Calculated properties

ScAlN2 in C2/m, neutral Al vacancy (site 2 of 2), 24-atom cell, from the pure elements / PET-OMAD-S (machine-learned potential) / defect formation energy: 8.0 eV
PbGeO2 in Pc, sheet, 2 layers / HSE06@PBE / electron affinity: 2.4 eV
CSi₃ (112̄0) in R3m, No. 160, 6.8 Å slab / PBEsol / surface energy: 1.2 J/m2
body-centered cubic Mo (111), 8.1 Å slab / revPBE (remark: doubtful: it includes the strain energy of another functional's geometry) / surface energy: 2.9 J/m2; vs experiment: Mo (Im-3m): mean surface energy 1.96 J/m² (solid at melting point)
AlN₄Sc₃ (112̄0) in R3̄m, No. 166, 7.8 Å slab / PW91 (remark: doubtful: it includes the strain energy of another functional's geometry) / surface energy: 2.8 J/m2
CoNiAl2 in P4/mmm, Ru substituting for Co, 1 in 8 / PBEsol / density of states within about 0.4 eV of the Fermi level: 0.513 states/eV per atom
pseudobrookite-type MgO₅Ti₂ (001), 10.1 Å slab / PBE / calculated band gap: 2.2 eV; vs experiment: bulk MgO5Ti2 (Cmcm): band gap 3.6 eV (298 K)
Si2GeSn in P-4m2, neutral Si-on-Sn antisite, 32-atom cell / HSE06 / calculated widest gap near the Fermi level: 0.788 eV / calculated gap between filled and empty levels: 0.788 eV
Al₃AsP₂ (100) in Imm2, No. 44, 7.8 Å slab / HSE06@PBE / ionization energy: 6.1 eV
FePd in R-3m, (10-10) surface, 4.7 Å film / MACE-MPA-0 (machine-learned potential) / surface energy: 1.6 J/m2
BeSnP2 in I-42d / PBE / hole mass (harmonic mean over directions): 0.232 m_e / shear modulus (Hill average): 50.55 GPa / Young's modulus (Hill average): 123.2 GPa / elastic constant C11: 122.2 GPa / elastic constant C12: 49.47 GPa / elastic constant C13: 47.74 GPa
InGaAl2O6 in P-3m1, (10-10) surface, 5.5 Å film / PBEsol / mean distance to the nearest neighbour: 1.865 Å / distance between the film's outermost nuclei: 4.760 Å / shortest distance between two atoms: 1.723 Å